Simulation summary

Cl on O's site in amorphous In-Ga oxide (In:Ga = 1:1) (mean over sites) was studied in DD-PBE0 + transition-state theory with r²SCAN prefactors (remark: a learned potential made the glass; not checked against measurements; a lower hop is often missed; one hop doesn't show how mobile it is), where its log10 of the lowest-barrier hop rate per second, charge +1, Cl moving to another site, at 100 °C equals -14.0, its log10 of the lowest-barrier hop rate per second, charge +1, Cl moving to another site, at 250 °C equals -6.3 and its log10 of the lowest-barrier hop rate per second, charge +1, Cl moving to another site, at 400 °C equals -2.1.

Within HISS + transition-state theory with r²SCAN prefactors, interstitial chlorine in amorphous InGaZnO4 (per-site values, averaged) (remark: a learned potential made the glass; not checked against measurements; a lower hop is often missed; one hop doesn't show how mobile it is) is found to have a log10 of the lowest-barrier hop rate per second, charge -1, Cl moving to another site, at 100 °C of -4.5, a log10 of the lowest-barrier hop rate per second, charge -1, Cl moving to another site, at 250 °C of 0.5 and a log10 of the lowest-barrier hop rate per second, charge -1, Cl moving to another site, at 400 °C of 3.2.

O interstitial in amorphous In-Ga-Zn-O (In:Ga:Zn = 1:2:1) (per-site values, averaged) was studied in DD-PBE0 + transition-state theory with r²SCAN prefactors (remark: a learned potential made the glass; not checked against measurements; it may sooner change its charge at some sites; a lower hop is often missed), where its log10 k_hop for the excess oxide ion by its lowest-barrier hop, k in s⁻¹, q = -2, 100 °C equals 0.8, its log10 k_hop for the excess oxide ion by its lowest-barrier hop, k in s⁻¹, q = -2, 250 °C equals 4.4 and its log10 k_hop for the excess oxide ion by its lowest-barrier hop, k in s⁻¹, q = -2, 400 °C equals 6.4.

Within HISS + transition-state theory with r²SCAN prefactors, O interstitial in an amorphous Ga-Zn mixed oxide (Ga:Zn = 2:1 by moles of metal) (per-site values, averaged) (remark: a learned potential made the glass; not checked against measurements; it may sooner change its charge at most sites; a lower hop is often missed) is found to have a lg of the lowest-barrier O-O bond exchange rate to another O pair in s⁻¹, charge 0, at 100 °C of -9.9, a lg of the lowest-barrier O-O bond exchange rate to another O pair in s⁻¹, charge 0, at 250 °C of -3.3 and a lg of the lowest-barrier O-O bond exchange rate to another O pair in s⁻¹, charge 0, at 400 °C of 0.3.

O interstitial in amorphous In-Ga-Zn-O (In:Ga:Zn = 1:1:4) (per-site values, averaged) was studied in DD-PBE0 + transition-state theory with r²SCAN prefactors (remark: a learned potential made the glass; not checked against measurements; it may sooner change its charge at most sites; a lower hop is often missed), where its lg of the lowest-barrier O-O bond exchange rate to another O pair in s⁻¹, charge 0, at 100 °C equals -6.4, its lg of the lowest-barrier O-O bond exchange rate to another O pair in s⁻¹, charge 0, at 250 °C equals -0.8 and its lg of the lowest-barrier O-O bond exchange rate to another O pair in s⁻¹, charge 0, at 400 °C equals 2.4.

interstitial H in amorphous In2O3 (in cells of 150 atoms) (per-site values, averaged) was studied in DD-PBE0 + transition-state theory with r²SCAN prefactors (remark: a learned potential made the glass; not checked against measurements), where its log10 k_hop(100 °C) in s⁻¹, minimum-Ea H⁺ transfer to a neighbouring O, defect charge +1 equals 3.8, its log10 k_hop(250 °C) in s⁻¹, minimum-Ea H⁺ transfer to a neighbouring O, defect charge +1 equals 6.4 and its log10 k_hop(400 °C) in s⁻¹, minimum-Ea H⁺ transfer to a neighbouring O, defect charge +1 equals 7.9.

two H at a single O vacancy site in amorphous In Zn oxide with In and Zn in the atomic ratio 1:2 (per-site values, averaged) was studied in HISS + transition-state theory with r²SCAN prefactors (remark: a learned potential made the glass; not checked against measurements), where its log10(rate/s⁻¹) at T = 100 °C, metal-bound H hopping to another metal by the lowest-barrier path, charge 0 equals 3.2, its log10(rate/s⁻¹) at T = 250 °C, metal-bound H hopping to another metal by the lowest-barrier path, charge 0 equals 6.1 and its log10(rate/s⁻¹) at T = 400 °C, metal-bound H hopping to another metal by the lowest-barrier path, charge 0 equals 7.7.

O interstitial in amorphous In-Ga-Zn-O (In:Ga:Zn = 2:1:2) (per-site values, averaged) was studied in HSE06 (relaxed in HSE06) + transition-state theory with r²SCAN prefactors (remark: a learned potential made the glass; not checked against measurements; it may sooner change its charge at some sites; a lower hop is often missed), where its log10 k_hop for the excess oxide ion by its lowest-barrier hop, k in s⁻¹, q = -2, 100 °C equals 4.7, its log10 k_hop for the excess oxide ion by its lowest-barrier hop, k in s⁻¹, q = -2, 250 °C equals 7.0 and its log10 k_hop for the excess oxide ion by its lowest-barrier hop, k in s⁻¹, q = -2, 400 °C equals 8.3.

H interstitial in amorphous In-Ga-Zn-O (In:Ga:Zn = 2:2:1) (per-site values, averaged) was studied in DD-PBE0 + transition-state theory with r²SCAN prefactors (remark: a learned potential made the glass; not checked against measurements; leaves out hops that are too fast for the theory, which lowers the mean), where its log10 k_hop(250 °C) in s⁻¹, minimum-Ea H⁺ transfer to a neighbouring O, defect charge +1 equals 7.1 and its log10 k_hop(400 °C) in s⁻¹, minimum-Ea H⁺ transfer to a neighbouring O, defect charge +1 equals 8.4.

Within DD-PBE0 + transition-state theory with r²SCAN prefactors, H interstitial in an amorphous In-Y mixed oxide (In:Y = 5:1 by moles of metal) (per-site values, averaged) (remark: a learned potential made the glass; not checked against measurements; only 4 of 12 sites gave a value; a larger cell would probably lower r2SCAN's barrier at some sites) is found to have a lg(k/s⁻¹) at 100 °C of the lowest-barrier reaction turning metal-bound H into hydroxyl, q = -1 of 0.2, a lg(k/s⁻¹) at 250 °C of the lowest-barrier reaction turning metal-bound H into hydroxyl, q = -1 of 4.0 and a lg(k/s⁻¹) at 400 °C of the lowest-barrier reaction turning metal-bound H into hydroxyl, q = -1 of 6.1.